## Ba2Gd2W6Si6C3I [P4/mmm]
DFT (r2SCAN) results
density: 8.69 g/cm^3
energy above the lowest-energy combination of other phases: 74 meV per atom
atomisation energy per atom: 6.06 eV atom⁻¹
N(E_F): 0.36 per eV per atom

## tetragonal Si24O48(O2) [I-4m2]
DFT (r2SCAN) results
density: 1.81 g/cm^3
energy above the lowest-energy combination of other phases: 15 meV per atom
atomisation energy per atom: 6.36 eV atom⁻¹

## cubic ThPtSi [F-43m], nonmagnetic calculation
DFT (r2SCAN) results
density: 10.62 g/cm^3
atomisation energy per atom: 6.41 eV atom⁻¹

## monoclinic ThBPO3N2 [P21/c]
DFT (r2SCAN) results
density: 6.48 g/cm^3
energy above the lowest-energy combination of other phases: 115 meV per atom
atomisation energy per atom: 6.53 eV atom⁻¹

## monoclinic Na4GaVN4 [P21/c]
DFT (r2SCAN) results
density: 3.06 g/cm^3
atomisation energy per atom: 3.63 eV atom⁻¹

## Bi3SnTa3WO16 [P-1]
DFT (r2SCAN) results
density: 8.63 g/cm^3
energy above the lowest-energy combination of other phases: 11 meV per atom
atomisation energy per atom: 5.97 eV atom⁻¹

## orthorhombic Hf5As4 [Cmce]
DFT (r2SCAN) results
density: 11.62 g/cm^3
atomisation energy per atom: 5.77 eV atom⁻¹
N(E_F): 0.47 per eV per atom

## tetragonal Cu2InAlTe4 [I-4]
r²SCAN+rVV10 results
density: 5.70 g/cm^3
energy above the lowest-energy combination of other phases: 3 meV per atom
atomisation energy per atom: 3.45 eV atom⁻¹

## GeSeS [P21/c]
r²SCAN+D4 results
density: 3.83 g/cm^3
measured: GeSeS (α): density 4 g/cm³

## K4FeSb3S8 [P-1]
r²SCAN+rVV10 results
density: 3.04 g/cm^3
energy above the lowest-energy combination of other phases: 41 meV per atom
atomisation energy per atom: 3.47 eV atom⁻¹

## monoclinic TiP2O7 [P21/c]
r²SCAN+rVV10 results
density: 2.98 g/cm^3
energy above the lowest-energy combination of other phases: -74 meV per atom
atomisation energy per atom: 5.90 eV atom⁻¹
measured: TiP2O7 (cubic, Pa-3): density 3.106 g/cm³ (x-ray data)

## tetragonal La8Sc3Al4HfO24 [P4/m]
DFT (r2SCAN) results
density: 6.58 g/cm^3
energy above the lowest-energy combination of other phases: 51 meV per atom
atomisation energy per atom: 6.96 eV atom⁻¹
N(E_F): 0.09 per eV per atom